Simulation summary

At the DFT-PBEsol level, the band of the Si-O stretch of OH bonded to Si (mixed with the bend of OH bonded to Si; motion of the slab's own bonds; 9 modes per cell) at the reacting site before the step O-H* + Si(nPr)(OMe)3 → O-Si(nPr)(OMe)2* + MeOH on (101)-oriented alpha-cristobalite SiO$_2$ with 4.9 Q3 Si-OH surface sites per nm² (A$_{cell}$ = 1.6 nm²) (remark: not checked against measurements; rough, from few k-points) shows an IR band intensity per simulation cell (sum over both field directions parallel to the surface) of 1100 km/mol.
According to DFT-PBEsol, the band of the symmetric Mo-C stretch of CH2 bonded to C and two Mo (mixed with the skeletal bend at CH2 bonded to C and three Mo; one mode per cell) at the reacting site after the step Et* → CH2=CH2* + H* (earlier: Et is adsorbed alone) on bare Mo(110) (1.1 nm² cell) (remark: not checked against measurements; the product may have lower forms) has an IR intensity per cell with the field normal to the surface of 0.0 km/mol.
According to r2SCAN+rVV10, the band of the Hf-O stretch of O bonded to two Hf (mixed with the antisymmetric Hf-O stretch of O bonded to four Hf; one mode per cell) at the reacting site after the step O-H* + Hf(OMe)4 → O-Hf(OMe)3* + MeOH on hydroxylated monoclinic HfO2(-111), with 2.3 terminal OH and 2.3 bridging OH per nm² (1.3 nm² cell) (remark: not checked against measurements; the product may have lower forms) has an IR intensity per cell with the field normal to the surface of 32 km/mol.
According to DFT-PBEsol, the band of the rock of SiH3 bonded to Ge (2 modes per cell) at the reacting site after the step SiH3Cl(g) → SiH3* + Cl* (at the two atoms of one dimer (bare Ge and bare Ge)) on Si(001)-(2×1):H surface (termination intact outside the sites involved) (A$_{cell}$ = 2.4 nm²) (remark: not checked against measurements; the product may have lower forms) has an IR intensity per cell with the field normal to the surface of 0.8 km/mol.
According to DFT-PBEsol, the band of the symmetric La-O stretch of OH bonded to Hf and two La (one mode per cell) at the reacting site after the step O-H* + O-HfCl3* → (O)2HfCl2* + HCl (earlier: HfCl4 binds at O-H and loses Cl as HCl) on hydroxylated hexagonal La2O3(0001), with 10.0 OH per nm² (1.2 nm² cell) (remark: not checked against measurements; one of several forms of this termination; the product may have lower forms; less sure, as it couples to atoms that were held; rough, from few k-points) has an IR band intensity per simulation cell (sum over both field directions parallel to the surface) of 110 km/mol.
According to DFT-PBEsol, the band of the symmetric C-H stretch of CH3 bonded to O (2 modes per cell) at the reacting site after the step N-H* + SiPh(OMe)3 → N-SiPh(OMe)2* + MeOH on β-Si$_3$N$_4$(0001) covered with NH$_2$ (6.0 nm⁻²) and NH (6.0 nm⁻²) (A$_{cell}$ = 1.5 nm²) (remark: not checked against measurements; the product may have lower forms) has an IR intensity per cell with the field normal to the surface of 31 km/mol.
According to r2SCAN+rVV10, the band of the antisymmetric Zr-O stretch of OH bonded to two Zr (2 modes per cell) at the reacting site after the step O-H* + MoO2Cl2 → O-MoO2Cl* + HCl on hydroxylated monoclinic ZrO$_2$(001) slab carrying 7.5 bridging OH groups per square nanometer (A$_{cell}$ = 1.1 nm²) (remark: not checked against measurements; the product may have lower forms; less sure, as it couples to atoms that were held) has an IR intensity per cell with the field normal to the surface of 12 km/mol.
According to DFT-PBEsol, the band of the symmetric Hf-N stretch of N bonded to two C and Hf (mixed with the rock of CH3 bonded to N; symmetric N-C stretch of CH3 bonded to N; one mode per cell) at the reacting site after the step Hf(NMe2)4 → Hf(NMe2)3* + NMe2* on bare Ge(100), with buckled dimers (p(2×2)) (1.3 nm² cell) (remark: not checked against measurements; another conformer than in r2SCAN+rVV10; the product may have lower forms) has an IR intensity per cell with the field normal to the surface of 11 km/mol.